{"formula": "orthorhombic Zr2GaGe3", "sg": "Amm2, No. 38", "xc": "DFT-r2SCAN", "avg. Bader charge (Zr) [e]": 1.43, "avg. Bader charge (Ga) [e]": -0.25, "avg. Bader charge (Ge) [e]": -0.87}
{"formula": "ScHfAg", "sg": "C2/m", "xc": "DFT-r2SCAN", "avg. Bader charge (Sc) [e]": 1.38, "avg. Bader charge (Hf) [e]": -0.28, "avg. Bader charge (Ag) [e]": -1.10}
{"formula": "rhombohedral Ta2Co3Au2", "sg": "R-3m, No. 166", "xc": "DFT-r2SCAN", "avg. Bader charge (Ta) [e]": 1.28, "avg. Bader charge (Co) [e]": -0.40, "avg. Bader charge (Au) [e]": -0.68}
{"formula": "Ba2AcRhO6", "sg": "C2/m", "xc": "DFT-r2SCAN", "avg. Bader charge (Ba) [e]": 1.58, "avg. Bader charge (Rh) [e]": 1.86, "avg. Bader charge (Ac) [e]": 2.19, "avg. Bader charge (O) [e]": -1.20}
{"formula": "orthorhombic ScTi2Pd2In3", "sg": "Amm2, No. 38", "xc": "DFT-r2SCAN", "avg. Bader charge (Sc) [e]": 1.52, "avg. Bader charge (Ti) [e]": 1.29, "avg. Bader charge (Pd) [e]": -1.43, "avg. Bader charge (In) [e]": -0.42}
{"formula": "orthorhombic BaZnSiS4", "sg": "Fdd2, No. 43", "xc": "r2SCAN+rVV10", "avg. Bader charge (Ba) [e]": 1.54, "avg. Bader charge (Zn) [e]": 0.96, "avg. Bader charge (Si) [e]": 2.70, "avg. Bader charge (S) [e]": -1.30}
{"formula": "monoclinic CsScP2Se3S4", "sg": "C2, No. 5", "xc": "r2SCAN+rVV10", "avg. Bader charge (Cs) [e]": 0.84, "avg. Bader charge (Sc) [e]": 1.85, "avg. Bader charge (P) [e]": 1.16, "avg. Bader charge (Se) [e]": -0.47, "avg. Bader charge (S) [e]": -0.90}
{"formula": "tetragonal Mg4PdGa", "sg": "I422, No. 97", "xc": "DFT-r2SCAN", "avg. Bader charge (Mg) [e]": 1.23, "avg. Bader charge (Pd) [e]": -2.80, "avg. Bader charge (Ga) [e]": -2.11}
{"formula": "CeNi4B", "sg": "P6/mmm", "xc": "DFT-r2SCAN", "avg. Bader charge (Ce) [e]": 1.43, "avg. Bader charge (Ni) [e]": -0.27, "avg. Bader charge (B) [e]": -0.34}
{"formula": "MnNbO3F", "sg": "P21/m", "xc": "r2SCAN+U", "avg. Bader charge (Mn) [e]": 1.62, "avg. Bader charge (Nb) [e]": 2.84, "avg. Bader charge (O) [e]": -1.21, "avg. Bader charge (F) [e]": -0.81}
{"formula": "monoclinic Sr3Ni2Sn3", "sg": "C2/m, No. 12", "xc": "DFT-r2SCAN", "avg. Bader charge (Sr) [e]": 1.34, "avg. Bader charge (Ni) [e]": -0.66, "avg. Bader charge (Sn) [e]": -0.90}
{"formula": "tetragonal AgIn2", "sg": "I41/amd, No. 141", "xc": "DFT-r2SCAN", "avg. Bader charge (Ag) [e]": -0.29, "avg. Bader charge (In) [e]": 0.15}
{"formula": "C10H9BrN4OS", "sg": "P-1", "xc": "r2SCAN+rVV10", "avg. Bader charge (C) [e]": 0.29, "avg. Bader charge (H) [e]": 0.20, "avg. Bader charge (O) [e]": -1.20, "avg. Bader charge (N) [e]": -0.85, "avg. Bader charge (S) [e]": -0.01, "avg. Bader charge (Br) [e]": -0.08}
{"formula": "orthorhombic Sc5ZrPt6", "sg": "Immm, No. 71", "xc": "DFT-r2SCAN", "avg. Bader charge (Sc) [e]": 1.68, "avg. Bader charge (Zr) [e]": 1.82, "avg. Bader charge (Pt) [e]": -1.71}
{"formula": "trigonal La2Au6Zn", "sg": "P-3m1, No. 164", "xc": "DFT-r2SCAN", "avg. Bader charge (La) [e]": 1.73, "avg. Bader charge (Au) [e]": -0.66, "avg. Bader charge (Zn) [e]": 0.49}
{"formula": "HfPd2Au4", "sg": "C2/m", "xc": "DFT-r2SCAN", "avg. Bader charge (Hf) [e]": 1.94, "avg. Bader charge (Pd) [e]": -0.24, "avg. Bader charge (Au) [e]": -0.37}
{"formula": "orthorhombic Sr2Ag2Sn3", "sg": "Cmcm, No. 63", "xc": "DFT-r2SCAN", "avg. Bader charge (Sr) [e]": 1.38, "avg. Bader charge (Ag) [e]": -0.40, "avg. Bader charge (Sn) [e]": -0.65}
{"formula": "orthorhombic NaCd2GaF8", "sg": "Cmmm, No. 65", "xc": "DFT-r2SCAN", "avg. Bader charge (Na) [e]": 0.91, "avg. Bader charge (Cd) [e]": 1.53, "avg. Bader charge (Ga) [e]": 2.21, "avg. Bader charge (F) [e]": -0.77}
{"formula": "ZrPS", "sg": "P4/nmm", "xc": "DFT-r2SCAN", "avg. Bader charge (Zr) [e]": 1.93, "avg. Bader charge (P) [e]": -0.73, "avg. Bader charge (S) [e]": -1.20}
{"formula": "Rb2Fe(SO4)2·6H2O Tutton salt", "xc": "r2SCAN+U", "avg. Bader charge (Rb) [e]": 0.91, "avg. Bader charge (Fe) [e]": 1.55, "avg. Bader charge (H) [e]": 0.64, "avg. Bader charge (S) [e]": 4.06, "avg. Bader charge (O) [e]": -1.37}
{"formula": "rhombohedral Mg4CuZn2", "sg": "R-3m, No. 166", "xc": "DFT-r2SCAN", "avg. Bader charge (Mg) [e]": 1.47, "avg. Bader charge (Cu) [e]": -1.52, "avg. Bader charge (Zn) [e]": -2.18}
{"formula": "rhombohedral ordered Ta0.75Nb0.25Fe2", "sg": "R3m, No. 160", "xc": "DFT-r2SCAN", "avg. Bader charge (Ta) [e]": 0.81, "avg. Bader charge (Nb) [e]": 0.85, "avg. Bader charge (Fe) [e]": -0.41}
{"formula": "tetragonal MgTaPd14", "sg": "P4/mmm, No. 123", "xc": "DFT-r2SCAN", "avg. Bader charge (Mg) [e]": 1.62, "avg. Bader charge (Ta) [e]": 1.68, "avg. Bader charge (Pd) [e]": -0.24}
{"formula": "tetragonal Ba5Au2In", "sg": "I4/mcm, No. 140", "xc": "DFT-r2SCAN", "avg. Bader charge (Ba) [e]": 1.00, "avg. Bader charge (Au) [e]": -1.45, "avg. Bader charge (In) [e]": -2.07}